Within PBE, the (010) surface plane of monoclinic As2BaGa2 in P21/c (20.2 Å film) is found to have a theoretical smallest valence-to-conduction band gap at the same k-point of 0.744 eV. The (10-10) surface of NbReSi in P-62m (5.9 Å film) was studied in PBEsol, where its avg. NN distance r_NN equals 2.511 Å, its geometric slab thickness excluding atomic radii equals 4.324 Å and its minimum interatomic distance equals 2.355 Å. orthorhombic MoNbSi8Ti2 in C222 was studied in PBEsol, where its D(E) averaged from about 0.4 eV below to about 0.4 eV above E_F equals 0.348 states/eV per atom. Within WC, the (110) surface plane of zinc-blende tin carbide (5.4 Å film, hydrogen-capped) (remark: doubtful: it includes the strain energy of another functional's geometry) is found to have an excess energy per unit surface area vs. the bulk and free H2 molecules of -0.286 J m-2. Within PBE+D3(BJ), a free-standing 2D crystal of monoclinic Mo2S6W in Cm (2 layers) (remark: doubtful) is found to have an ionization energy of 5.36 eV. A neutral Hf vacancy (13-fold site) in Hf2V2GeSi in P4mm (24-atom cell, from the pure elements) was studied in r2SCAN+SOC (remark: doubtful: it includes the strain energy of another functional's geometry), where its formation enthalpy equals 4.71 eV. Within rev-vdW-DF2, Sn2Ge2Te3Se in Pm is found to have a crystallographic density D_x of 6.048 g/cm3, an avg. NN distance r_NN of 2.820 Å, an a-axis lattice constant of 4.699 Å, a lattice parameter b of 4.231 Å, a lattice parameter c of 11.66 Å and a ∠(a, c) of the conventional cell of 90.47 degrees. The (111) surface of Au3Li in Pm-3m (11.5 Å film) was studied in PBE, where its electron work function equals 4.26 eV.